Computed values

## MgRuSn4 [I4/mcm, no. 140], point defect Cd_Mg, sublattice concentration 1/4
BLYP results
remark: doubtful
electronic DOS in a window of about ±0.4 eV centered on the Fermi energy: 0.258 states/eV per atom

## LaBiO2I2, point defect Sn_Bi in a sheet, sublattice concentration 1/4
PBE results
ΔE_sub: 0.75 eV

## HfWCN [P3m1, no. 156], point defect Nb_Hf, sublattice concentration 1/9
r²SCAN results
electronic DOS in a window of about ±0.4 eV centered on the Fermi energy: 0.351 states/eV per atom

## niobium nitride (NbN) [I4_1md, no. 109], (110) facet, 7.1 Å slab
PBE results
electron affinity (EA): 2.64 eV

## alpha-SnO [P4/nmm], neutral O vacancy, 32-atom cell, O-rich
PBE+D3(BJ) results
E_f: 3.89 eV

## ordered Sb2Se1.5Te1.5 [C2/m, no. 12], two-dimensional (2D) nanosheet, number of layers: 2
PBE+D3 results
electron affinity (EA): 4.35 eV

## ordered Ga0.6Al0.4P [R3m, no. 160], (11-20) facet, 7.7 Å slab
PBE+D3 results
IP: 5.66 eV

## Al7InP4As2Sb2 [Cm]
PET-OMAD-S (machine-learned potential) results
bulk modulus B_0: 66 GPa

## TaWGe2Si2, film, in (100) orientation,, slab thickness of about 8 Å, indexed in the ordered cell, Ge atoms nearest the surface replaced with Sn
PBE results
average distance from each atom to its closest neighbor: 2.660 Å
thickness t measured between outermost atomic centres: 8.146 Å
nearest-neighbour separation between a substitutional atom and the host film: 3.053 Å

## BiSb3Se2Te4 [Cm, no. 8], point defect V_Sb⁰ (site 3 of 3), supercell size: 30 atoms
PBE+D3 results
remark: doubtful
cell spin magnetic moment: 0.000 μB
maximum spin magnetic moment on a single atom: 0.000 μB

## ordered Ga0.5Al0.5As [Pmn2_1, no. 31], (100) facet, 4.1 Å slab
LDA results
electron affinity (EA): 3.83 eV

## ordered InSe0.5S0.5 [R3m, no. 160], two-dimensional (2D) nanosheet, 1 monolayer
PET-OMat-S+D3(BJ) (machine-learned potential) results
energy of cleavage: 0.30 J m⁻²

## Ta2NbN3 [P3, no. 143], point defect Sb_Ta (site 4 of 4), doped with 25% antimony
optB88-vdW results
electronic DOS in a window of about ±0.4 eV centered on the Fermi energy: 0.288 states/eV per atom

## niobium carbide (NbC) [F-43m, no. 216], point defect V_Nb⁰, Nb-rich case, periodic cell with 32 atoms
SevenNet-0 (machine-learned potential) results
E_f: 5.00 eV

## TiW2SnS8 [C2/m]
PBE results
formation enthalpy: -0.66 eV/atom

## BiSbS3 [Cm, no. 8], two-dimensional (2D) nanosheet, number of layers: 2
HSE06@PBE results
IP: 6.36 eV

## ReSTe [F-43m, no. 216], (110) facet, 8.8 Å slab
PBEsol results
E_surf: 1.25 J m⁻²

## ordered Ge0.5Si0.5O2 [C222_1, no. 20]
PBEsol results
computed maximum gap around the Fermi energy: 4.187 eV
computed highest occupied to lowest unoccupied eigenvalue gap: 4.187 eV

## Zr2W2C3 [R3m, no. 160], point defect P_C (site 2 of 3), sublattice concentration 1/12
PBEsol results
ΔE_sub: 0.89 eV

## TiVP4O14 [P1, no. 1]
MACE-MPA-0+D3(BJ) (machine-learned potential) results
G_VRH: 34.81 GPa
E_VRH: 86.26 GPa
highest phonon frequency at q = 0 for the cell used in the calculation: 1141 1/cm
ΔH_mix relative to VP2O7 (P21) and TiP2O7 (P21): -0.078 meV atom⁻¹
ν (Hill average): 0.239
longitudinal sound velocity v_l (polycrystalline): 5.986 km/s

## Ti3Co3SiGe2 [P-6, no. 174]
PET-OMat-S (machine-learned potential) results
mean atomic volume: 13.5 A^3/atom

## MnTiSe3 [R3m, no. 160], two-dimensional (2D) nanosheet, number of layers: 2
rev-vdW-DF2 results
remark: not the ground state
magnetization M: 0.94 Bohr magnetons per atom

## Y2ScInN4 [I-4m2, no. 119], point defect Sn_In, sublattice concentration 1/4
PBEsol results
ΔE_sub: 0.50 eV

## Hf2Nb3WN6 [P3m1, no. 156], point defect V_Nb⁰ (site 2 of 3), 48-atom cell, chemical potentials of the pure elements
PBE results
E_f: 1.13 eV

## NbWCN [Pmma, no. 51], point defect Mo_W, doped with 12.5% molybdenum
r²SCAN results
electronic DOS in a window of about ±0.4 eV centered on the Fermi energy: 0.225 states/eV per atom

## CdMgSSe [Pmm2, no. 25], point defect P_S, sublattice concentration 1/8
r²SCAN results
a-axis lattice constant: 4.210 Å
lattice constant b: 4.229 Å
unit cell dimension c: 5.793 Å
⟨d_NN⟩ (dopant site, 4-fold coordination): 2.555 Å
volume change per atom: 0.370 %

## MnFeIn4O8 [F-43m, no. 216]
PBE results
remark: not the ground state
maximum spin magnetic moment on a single atom: 4.544 μB

## ε-ditungsten carbide, point defect F_C (site 2 of 2), sublattice concentration 1/9
PBEsol results
ΔE_sub: 1.45 eV

## silica (SiO2), film, in (100) orientation,, ca. 8 Å thick, outermost oxygen exchanged for selenium
PBEsol results
workfunction: 3.48 eV

## ZrVC2 [R-3m, no. 166], (10-10) facet, 4.5 Å slab
PBEsol results
E_surf: 3.69 J m⁻²

## tantalum hemicarbide (Ta2C) [R-3m, no. 166], (11-20) facet, 6.2 Å slab
PBEsol results
electronic DOS in a window of about ±0.2 eV centered on the Fermi energy: 0.892 states/eV per atom

## Sr2TiSnO6 [I4/m, no. 87]
PBEsol results
a-axis lattice constant: 5.585 Å
unit cell dimension c: 8.030 Å
density ρ: 5.806 g/cm³
average distance from each atom to its closest neighbor: 2.092 Å
shortest interatomic distance: 1.953 Å